Calculated properties

Formula & Symmetry & System & Method & Remark & Surface energy σ [J/m^2] \\
\hline
tetragonal WSi₂ & - & (101)-oriented surface, 6.0 Å film & LDA & doubtful: it includes the strain energy of another functional's geometry & 2.56 \\
SnSiO₄ & P-42₁m & (100)-oriented surface, 9.1 Å film & LDA & - & 1.41 \\